First-principles data

[DFT (LDA)] BiSeBr (P6_3mc, no. 186): minimum optical phonon frequency ω_min at the Γ point (imaginary modes negative) = 22.25 cm-1
[PET-MAD-S 1.6 (machine-learned potential)] LuZrPSe (R3m): minimum optical phonon frequency ω_min at the Γ point (imaginary modes negative) = 121.2 cm-1
[DFT (PBEsol)] Al2PSb (R3m, no. 160), +2.25% strain applied along the [0001] axis: minimum optical phonon frequency ω_min at the Γ point (imaginary modes negative) = 43.35 cm-1
[DFT (PBEsol)] Nb3Mo2Pd (P4/mmm, no. 123): minimum optical phonon frequency ω_min at the Γ point (imaginary modes negative) = 71.04 cm-1
[DFT (PBEsol)] SrAlInSnO6 (R3, no. 146), -1% isotropic strain within the (11-20) plane: minimum optical phonon frequency ω_min at the Γ point (imaginary modes negative) = 106.6 cm-1, orientationally averaged electronic relative permittivity ε_r,∞ = 3.501, long-wavelength index of refraction (isotropic average) = 1.871
[DFT (PBEsol)] Cd3In2GaP3Se3 (Cm): minimum optical phonon frequency ω_min at the Γ point (imaginary modes negative) = 43.31 cm-1
[DFT (r2SCAN)] Ba3MoO6 (C2/m, no. 12), -1% isotropic strain within the (010) plane: minimum optical phonon frequency ω_min at the Γ point (imaginary modes negative) = 52.95 cm-1, orientationally averaged electronic relative permittivity ε_r,∞ = 4.486, long-wavelength index of refraction (isotropic average) = 2.118
[vdW-DF-C09] Pb2Se3S (Fmm2, no. 42): minimum optical phonon frequency ω_min at the Γ point (imaginary modes negative) = -38.38 cm-1